Simulation summary

Formula  Case  Functional  Remark  Atoms-in-molecules (AIM) charge on Hf in the ground state [e]  Atoms-in-molecules (AIM) charge on Hf with the core vacancy present and its charge counted [e]
hydroxylated monoclinic HfO2 (-111) facet with 2.3 terminal OH and 2.3 μ-OH groups per nm²  surface Hf atom (bonded to 6 O, and to O of the adsorbate; 1.6 Å below the adsorbate-free surface's top heavy atom) beside the adsorbed product of the step Ru(dmbd)(CO)3 → Ru(dmbd)(CO)2* + CO (dmbd = 2,3-dimethylbutadiene), surface coverage 0.76 nm⁻²  r2SCAN on r2SCAN+rVV10 geometries  the product may have lower forms  2.68  2.81